Calculated properties

Sn2AlNbO6 [Pmm2] / HSE06 / theoretical band gap: 2.06 eV